Nb on the Hf site paired with Lu on the Hf site in m-hafnia (charge +1, spin 1/2, about C1 symmetry, nucleus: O with 3 Hf at 2.06 to 2.16 Å, 2.65 Å from the atom with the most spin) was studied in r²SCAN on HSE06 geometries (remark: in a test radical the isotropic part was over 25% off the all-electron value), where its isotropic part of the ¹⁷O hyperfine tensor equals -15.7 MHz and its anisotropic part b of the ¹⁷O hyperfine interaction (A∥ = a_iso + 2b) equals -15.2 MHz.

Within r²SCAN+rVV10, the Zn_3 cluster on a 1T-HfS2 monolayer (lowest-energy isomer identified, without surface reaction) (remark: this method missed its lab check; the flat form isn't level) is found to have an energy released per atom when isolated adatoms aggregate into the cluster (positive if exothermic) of 0.54 eV, an E_(N−1) + E_1 − E_N (adsorbed clusters and isolated adatom) of 1.20 eV, an E/atom above the bulk metal of 0.96 eV and an E_b/n relative to isolated gas-phase atoms (positive = bound) of 0.73 eV.

an Zr atom dissolved interstitially in amorphous HfO2 (defect charge +4, ensemble average over cells) was studied in DFT-r2SCAN (remark: not checked against measurements; a learned potential made the glass; a saddle is unconfirmed; a lower path may be missing), where its migration barrier over 10 Å from the lowest-energy site equals 5.90 eV.

Within DFT-PBEsol, TaAl3 (tantalum trialuminide) [I4/mmm, tetragonal] (D0₂₂, shear (110)/[1-10], all other stress components relaxed) is found to have a true stress in shear at 1.4% strain of 1.10 GPa, a true stress in shear at 3.5% strain of 2.76 GPa, a true stress in shear at 7% strain of 5.42 GPa, a true stress in shear at 10.5% strain of 7.75 GPa and a true stress in shear at 14% strain of 9.45 GPa.

the gas-phase dissociation Co(vtms)(CO)(NO) → Co(vtms)(CO) + NO (vtms: vinyltrimethylsilane) was studied in ωB97M-V//ωB97X-D3(BJ) (remark: not checked against measurements; spin-contaminated), where its bond dissociation energy (BDE) at 0 K equals 1.72 eV.

The band of the antisymmetric deformation of CH3 bonded to O (4 modes per cell) at the reacting site after the step N-H* + SiPh(OMe)3 → N-SiPh(OMe)2* + MeOH on β-Si3N4(0001) covered with NH2 (6.0 nm⁻²) and NH (6.0 nm⁻²) (lateral cell size 1.5 nm²) was studied in rev-vdW-DF2 (remark: not checked against measurements; the product may have lower forms), where its per-cell infrared absorption intensity for light polarized normal to the surface equals 3.3 km/mol.

Within a mean-field microkinetic model on RPBE//rev-vdW-DF2 (worse than guessing on published processes), thermal ALD of Pt on Pt(111) from Pt(CH3)2(cod), then O2 (doses: 10 Pa for 2 s then 100 Pa for 10 s, with 5 s purges, cod: 1,5-cyclooctadiene) (remark: this model missed its lab check; the precursor already loosens a ligand as it lands; the model has no sink for the precursor's carbon, so any that stays limits growth; etching; that may be false, as this functional puts deposition too far uphill; etching may be this functional's error) is found to have a net number of Pt atoms deposited per unit area per cycle at 300 °C of -0.22 atoms/nm² and a net number of Pt atoms deposited per unit area per cycle at 400 °C of -3.1 atoms/nm².

A (01-12) slab of WC (tungsten carbide) [P-6m2, hexagonal] (WC-type, 16.1 Å thick, relaxed p(1×1) cell, d(cut) = 0.41 Å, C termination opposite W termination, W side, W at 2.33 Å below the surface-most atom) was studied in DFT-r2SCAN (remark: r2SCAN probably overstates the clean faces' magnetism), where its vertical shift from the bulk lattice site (positive towards the vacuum) equals -0.01 Å, its in-plane shift Δr_∥ from the bulk lattice site equals 0.00 Å, its QTAIM atomic charge equals 1.44 e, its shortest tungsten-carbon distance equals 2.193 Å and its site-resolved magnetic moment equals 0.00 μB.

Within r²SCAN with semicore states, a Zn atom (bonded to 4 O at 1.94 to 2.05 Å) in amorphous GaZnO_x (Ga/Zn = 1/1) (pristine, quenched model 8) (remark: such values missed their lab check; a learned potential made the glass) is found to have a C_Q(⁶⁷Zn) of 19.6 MHz.

Interstitial Cu (Cu_{i}) diffusion in α-quartz germania (path: the lowest for long-range travel along one line, charge +2) was studied in DFT-HSE06 (remark: a rival form or path lies close; the supercell may bias an open shell's anisotropy; not checked against measurements), where its rate of change of the diffusion barrier with equibiaxial tensile strain in the (001) plane equals -1 meV/%, its min. dE_m/dε over orientations (uniaxial stress ∥ [100], tensile ε > 0) equals -5 meV/% and its max. dE_m/dε over orientations (uniaxial stress ∥ [100], tensile ε > 0) equals 8 meV/%.

The Si interstitial in ordered Sc0.125Al0.875N [Cm, monoclinic] (ordered alloy) was studied in DFT-r2SCAN (remark: this charge state isn't settled), where its nearest-neighbour distance d_NN of Si (neighbour: N), charge 0 equals 1.68 Å.

Within RPBE//rev-vdW-DF2, HCOOH(a) → HCOO(a) + H(a) on the Ru(0001) surface with a preadsorbed oxygen density of 9.8 atoms/nm² (simulation cell of 1.02 nm² in the surface plane) (remark: not checked against measurements) is found to have a reaction energy with each species adsorbed separately of -0.13 eV.